First-principles data

r²SCAN+rVV10 gives the band of the umbrella of GeH3 bonded to Ge (one mode per cell) at the reacting site after the step GeH4(g) → GeH3* + H* (at the two atoms of one dimer (bare Si and bare Ge)) on otherwise hydrogen-saturated 2×1 silicon (001) surface (slab model with a cell area of 2.4 nm²) (remark: not checked against measurements; the product may have lower forms) an IR band intensity per simulation cell (electric field along the surface normal) of 110 km/mol.
r²SCAN+rVV10 gives one NO molecule in a-SiO2 with OH:Si = 1:6 (Si36O75H6 cell) (static geometry at the minimum-energy site of one simulation cell, centre 3.14 Å from the closest atom of the guest-free glass, closest contact N···O = 2.90 Å) (remark: the glass is a bond-switching model; the search can miss sites where the gas takes an electron or reacts) a highest harmonic frequency of the guest (host atoms fixed) of 1990 1/cm, a harmonic vibrational frequency of the guest's 2nd highest mode with the glass atoms frozen of 150 1/cm, a 3rd largest harmonic wavenumber of the guest species with the host immobilized of 90 1/cm, a 4th highest harmonic eigenfrequency of the guest with the glass immobilised of 70 1/cm, a 5th highest harmonic eigenfrequency of the guest with the glass immobilised of 60 1/cm and a 6th highest harmonic eigenfrequency of the guest with the glass immobilised of 50 1/cm.
r2SCAN gives polar orthorhombic (Pca21) Hf0.5Zr0.5O2 with Ti on 12.5% of the cation sites ((111) epitaxial film, biaxial strain of +2%, alloy modelled by one Hf14Zr14Ti4O64 SQS, spatially uniform switching where the spacer layers turn polar and the polar layers turn into spacers) (remark: the same calculation in r2SCAN+rVV10 missed its lab check; real films switch at far lower fields) an intrinsic Ec from the steepest slope of the path (forward) of 5.3 MV/cm and a homogeneous-switching coercive field from the path's steepest slope, backward of 5.2 MV/cm.
ωB97M-V/SMD//B3LYP-D4 gives Ge–Si bond scission in aqueous GeH(SiH3)2-SiH3, a molecular model of SiGe, by H2O with the aid of NH3 (3 additional explicit water molecules, 1 M etchant, direct pathway without adduct formation) (remark: this method missed its lab check; ωB97M-V's barriers for Ge and SiGe are far above those from measured etch rates) an activation free energy at 25 °C (largest rise from the reactants or any earlier minimum) of 178.2 kJ/mol, a log10 of the pseudo-first-order Eyring rate constant per bond in s⁻¹ at 25 °C and 1 mol/L etchant of -18.4 and a common logarithm of the per-bond second-order rate constant k2 in L mol⁻¹ s⁻¹ (Eyring theory, 25 °C, infinite dilution) of -18.4.
r²SCAN+rVV10 predicts that Fe/WC(0001) (W-terminated, clean), single adatom (remark: this method missed its lab check on barriers) has an Ed (hopping, easiest direction) of 0.278 eV.
r²SCAN+rVV10 predicts that the reaction Zn-O + HCl → Zn-Cl + H-O of one molecule with one Zn-O bond in InGaZnO4 glass (site: one bond selected for low TS energy, length: 2.05 Å, attacked Zn neighbours: 4 O, leaving O neighbours: 2 Ga + 2 Zn, angles to the bond at O: 99°, 113°, 126°) (remark: this method missed its lab check on reaction energies; a learned potential made the glass; other bonds change too; the search is unsure in glasses with a metal; the molecule falls apart with no barrier) has an energy of the product minus that of the free molecule plus the empty glass of -0.41 eV.
harmonic transition-state theory on rev-vdW-DF2 predicts that CH3CHCH2N(CH3)CH3* dissociating to CH3N(CH3)CH2CHCH2* + H* on Al/Cu-terminated θ-CuAl2(101) (remark: this method missed its lab check on barriers) has a log10 of the forward rate coefficient in s⁻¹ at 200 °C of -1.3, a log10 of the forward rate coefficient in s⁻¹ at 300 °C of 1.2, a log10 of the forward rate coefficient in s⁻¹ at 400 °C of 2.9 and a common logarithm of the rate constant of the back reaction in s⁻¹ per site, at 300 °C and unit coverages of 2.3.
r2SCAN predicts that a Sb_Ga center in β-Ga2O3 (C2/m) (Ga sublattice position coordinated by 6 O atoms, mean separation 2.00 Å, total spin magnetization 1 μB (charge state +1), 0 μB (charge state 0)) (remark: one charge is never the lowest (negative U); this method missed its lab check) has a transition level ε(0/1+) measured from the VBM of 2.51 eV and a donor ionization energy (0/1+) of 0.51 eV.
r2SCAN gives an O atom (bonded to 4 In; 2.75 Å from the defect) at an O vacancy holding one H (charge +1; as H on metal; the missing O was bonded to 3 In and 1 Zn; nearest metals Zn at 1.8 Å, In at 2.2 Å, In at 2.3 Å, In at 2.8 Å and In at 2.9 Å) in non-crystalline In-Zn oxide of metal composition In:Zn = 1:1 (remark: such values missed their lab check; a learned potential made the glass) a ¹⁷O quadrupole coupling C_Q (eQV_zz/h) of -2.44 MHz and an asymmetry parameter η of the electric field gradient tensor of 0.79.
rev-vdW-DF2 predicts that Co(acac)2 adsorbed on Co/Si-terminated CoSi(100) precovered with 3.8 I per nm² (1.56 nm² cell, acac: acetylacetonate) (remark: this method missed its lab check on clean surfaces; a pose with a barely broken bond is lower; an adsorbed state may be short-lived; the search may have missed a lower arrangement of the layer) has an Ead (negative = bound) of -2.02 eV and a change in E_ads with respect to the pristine surface (positive = less strongly bound) of 0.88 eV.
HISS predicts that H-decorated O vacancy near the interface of amorphous La2O3 on amorphous SiO2 (a-SiO2 side of interface 1, d = 0.3 Å) (remark: one site in one model; the passivant doesn't stay bonded at the defect; includes a wider rearrangement of the stack; an unsure charge correction; its depth differs with its charge; the same calculation in HSE06 missed its lab check) has an Et − Ev (+3/+1), a-La2O3 of 2.00 eV.
r2SCAN predicts that an excess fluorine atom in a-Ir45Ta55 (in one cell, highest saddle point of the easiest endless diffusion path, with Ta neighbours at 2.06, 2.07, 2.10 and 2.43 Å, ZPE neglected) (remark: not checked against measurements; the search's rougher settings may have chosen the wrong site or path; an unconverged hop may be higher; for H in metallic glasses such barriers are mostly above the measured ones; a learned potential made the glass) has a per-atom permeation barrier relative to gaseous F2 of -0.80 eV.
HSE06 gives an In vacancy with added H near the interface of amorphous HfO2 on amorphous In2O3 (0.8 Å into the amorphous In2O3 from interface 1) (remark: one site in one model) a spin-only total magnetic moment of the supercell, charge state +2 of 0.00 Bohr magnetons, a shortest bond length of the H atom, to O, charge state +2 of 0.967 Å and an intrinsic atomic orbital (IAO) partial charge of H in charge state +2 of 0.40 e.
r²SCAN+rVV10 predicts that the etch step (*O)SiF3 + HF(g) + H2O(g) → *OH + H2O(g) + SiF4(g) (HF breaking the last Si-O back bond, with H2O as the proton's relay; once the site has reacted with 2 HF) on α-cristobalite SiO2(101) with 4.9 NH2 per nm² (1.63 nm² cell) (remark: this method missed its lab check on barriers; a higher saddle may lie on the way; a lower path may exist; the saddle covers only a later part of the step; the surface is metastable, as it has a lower form) has a transition-state energy relative to the separated reactants of -0.63 eV.
RPBE on r²SCAN geometries gives Zn on Al's site in Ta2AlC (P63/mmc) (remark: not checked against measurements) a defect formation energy of dissolved Zn, chemical potentials fixed by bulk Zn and bulk Al of 0.46 eV.
HISS predicts that H interstitial in amorphous In-Sn-O (In:Sn = 9:1) (realization no. 4 of the 153-atom cell, electron chemical potential at the CBM, atomic reference ½H2) (remark: a learned potential made the glass; not checked against measurements) has a min. E_f over sites (charge state +1) of -1.09 eV and a defect formation energy at the lowest-energy site (q = -1, only the hydride counted for q = -1) of 0.92 eV.
r2SCAN gives a Ga atom (bonded to 4 O; 3.71 Å from the defect) at an O vacancy (charge 0; the missing O was bonded to 3 Ga and 1 Zn; nearest metals Ga at 1.6 Å, Ga at 1.8 Å, Ga at 2.1 Å, Zn at 2.7 Å and Ga at 3.5 Å) in non-crystalline Ga-Zn oxide of metal composition Ga:Zn = 5:1 (remark: such values missed their lab check; a learned potential made the glass) a NQCC C_Q for Ga-71 of -31.8 MHz and an asymmetry parameter η of the electric field gradient tensor of 0.51.
ωB97X-D3(BJ) predicts that the saddle point for the gas-phase MoO2Br2 + In(CH3)3 → MoO2(CH3)Br + In(CH3)2Br ligand-exchange reaction (singlet PES) has a length of the forming In–Br bond of 4.08 Å and a MBO of the forming In–Br bond of 0.00.
ωB97X-D3(BJ) predicts that gaseous SeH(NiPr2) (name: (diisopropylamido)hydridoselenium) has a zero-point energy EZP of 5.558 eV.
HSE06 predicts that Li on Ga's site next to S on N's site in wurtzite GaN (P63mc) (charge 0, spin 1/2, about Cs symmetry) has a total spin population on the Ga atoms of -0.01 electrons, a total spin population on the Li atoms of 0.03 electrons, a total spin population on the N atoms of 0.95 electrons and a total spin population on the S atoms of 0.03 electrons.
HSE06+rVV10 on r²SCAN+rVV10 geometries predicts that one Bi atom on free-standing monolayer 1H-MoSe2 with O in place of one Se of the upper face (remark: not checked against measurements; assumes that the spin changes freely) has a through-sheet diffusion barrier from above, starting at the landing site of 4.66 eV and an out-of-plane diffusion barrier across the sheet from the bottom side, from the landing site of 4.47 eV.
r2SCAN gives an In atom (bonded to 5 O; 3.71 Å from the defect) at an O vacancy holding one H (charge -1; as H on metal; the missing O was bonded to 2 In and 2 Zn; nearest metals Zn at 2.1 Å, Zn at 2.2 Å, In at 2.5 Å, In at 2.5 Å and In at 3.2 Å) in non-crystalline In-Zn oxide of metal composition In:Zn = 2:1 (remark: not checked against measurements; a learned potential made the glass; the structure isn't a minimum in HSE06; it may ionize in a larger cell; metals trap two of the electrons, and in HSE06 such forms are almost never as stable as charge +1; includes a lasting rearrangement of the glass; without the cell's charged background, about 0.2 eV higher per unit of positive charge; with the core hole its sign may differ) an In 1s binding energy shift in the initial-state approximation, relative to the In mean in the pristine film of 0.09 eV and an initial-state chemical shift of the In 1s XPS binding energy from the same atom's defect-free value of -0.01 eV.
r²SCAN-D4//ωB97X-D3(BJ) gives the product complex of the gas-phase silylation Cu(iPr-amd) + SiHCl3 → Cu(SiCl3) + HiPr-amd (singlet; HiPr-amd: N,N'-diisopropylacetamidine, iPr-amd: N,N'-diisopropylacetamidinate) (remark: not checked against measurements) a relative enthalpy ΔH at 298 K (isolated reactants taken as zero) of -226.5 kJ/mol.
HSE06 gives a nearest-neighbor Be_C–N_C pair in cubic diamond (C) (ground-state configuration in each charge state) a (+1/0) charge transition level above the VBM at -1.5% hydrostatic volume change of 0.154 eV, a (+1/0) charge transition level above the VBM at +1.5% hydrostatic volume change of 0.182 eV, a Fermi level above EV at which the stable charge state changes between +1 and 0, for the lowest-energy defect orientation at -1% strain under uniaxial stress along [110] of 0.084 eV and a Fermi level above EV at which the stable charge state changes between +1 and 0, for the lowest-energy defect orientation at +1% strain under uniaxial stress along [110] of 0.107 eV.
PBEsol predicts that Ruddlesden-Popper Sr4Ti3O10 with 2 Sr replaced by La and 2 Ti replaced by Sc per 2 formula units (most stable ordering found, fully relaxed to zero stress, space group P1, a ≤ b in the undistorted Ruddlesden-Popper cell) (remark: not checked against measurements; the Ruddlesden-Popper cell can't hold tilts that may lower it; the cell is polar, so this may be a frozen ferroelectric's response; includes local shifts around the defects) has a formal-charge ionic polarization of 1.6 μC cm⁻².
ωB97M-V/SMD//B3LYP-D4 gives the third intermediate in the aqueous cleavage of the Ge-Ge bond of Ge(OH)F2-GeH3 (a cluster model of germanium) by HF2⁻ (3 further explicit waters, etchant at 1 mol/L, associative path; at this point: with the bond broken and a new group on the center) a central Ge atomic charge (IAO) of 1.91 e and a net atomic charge of the leaving Ge from IAO population analysis of -0.32 e.
harmonic transition-state theory on rev-vdW-DF2 gives the dissociation of adsorbed HI into adsorbed H and I on Ir(111) with 7.8 preadsorbed Cl atoms per nm² (periodic surface cell of 1.03 square nanometres) (remark: this method missed its lab check on clean surfaces' barriers; the layer rearranges into a higher form than its reference, and a lower one may exist; the search may have missed a lower arrangement of the layer) a log10 of the forward rate coefficient in s⁻¹ at 200 °C of 10.9, a log10 of the forward rate coefficient in s⁻¹ at 300 °C of 11.3, a log10 of the forward rate coefficient in s⁻¹ at 400 °C of 11.5 and a common logarithm of the rate constant of the back reaction in s⁻¹ per site, at 300 °C and unit coverages of 4.9.
optB88-vdW//rev-vdW-DF2 predicts that the reaction SiCl3I* → SiCl2I* + Cl* on Si/Ti-terminated C54-TiSi2(131) (axes a < b < c) (remark: the same calculation in rev-vdW-DF2 missed its lab check; an adsorbate has partly split; it probably has a faster way to split; further bonds break past the saddle) has an activation energy from the adsorbed reactant of 0.17 eV.
LAK on r²SCAN geometries predicts that an O atom (bonded to 1 In, 1 Ga and 1 Zn; 3.71 Å from the defect) at an O vacancy (charge 0; the missing O was bonded to 1 In, 2 Ga and 1 Zn; nearest metals In at 1.6 Å, Ga at 2.0 Å, Zn at 2.1 Å, Ga at 2.2 Å and Zn at 3.6 Å) in In-Ga-Zn oxide (amorphous, 1:3:2 metal atomic ratio) (remark: such values missed their lab check; a learned potential made the glass) has a ¹⁷O quadrupole coupling C_Q (eQV_zz/h) of 3.76 MHz.
ωB97M-V//r²SCAN+rVV10 predicts that the reaction O-H* + O-Zr(C5H5)(NMe2)2* → (O)2Zr(C5H5)(NMe2)* + HNMe2 (later ligand exchange; following O-H* + ZrCp(NMe2)3 → O-Zr(C5H5)(NMe2)2* + HNMe2; the grafted Zr is bonded to two O of the surface) on hydroxylated m-HfO2(-111) (2.3 terminal OH nm⁻², 2.3 bridging OH nm⁻²) (1.31 nm² simulation cell) (remark: r2SCAN+rVV10 missed its lab check on barriers; a higher saddle may lie on the way) has an activation energy of 1.36 eV, a reverse barrier from the adsorbed products of 0.49 eV and an overall kinetic barrier for reaction and desorption (largest cumulative climb between any state and a later one) of 1.55 eV.
ωB97M-V//ωB97X-D3(BJ) predicts that the gas-phase dissociative ionization e⁻ + MoCl4(NMe2) → MoCl4 + NMe2⁺ (rearranged) + 2 e⁻ (remark: not checked against measurements) has a thermochemical threshold Eth(0 K) of 7.39 eV.
G0W0@ωB97X-D3(BJ)//ωB97X-D3(BJ) gives gaseous RhF (name: rhodium monofluoride) (remark: not checked against measurements) an EB of occupied level 1 (numbered from the HOMO, degenerate levels grouped) of 9.0 eV, an EB of occupied level 2 (numbered from the HOMO, degenerate levels grouped) of 9.2 eV, an EB of occupied level 3 (numbered from the HOMO, degenerate levels grouped) of 9.6 eV, an EB of occupied level 4 (numbered from the HOMO, degenerate levels grouped) of 10.0 eV, an EB of occupied level 5 (numbered from the HOMO, degenerate levels grouped) of 10.3 eV and an EB of occupied level 6 (numbered from the HOMO, degenerate levels grouped) of 10.5 eV.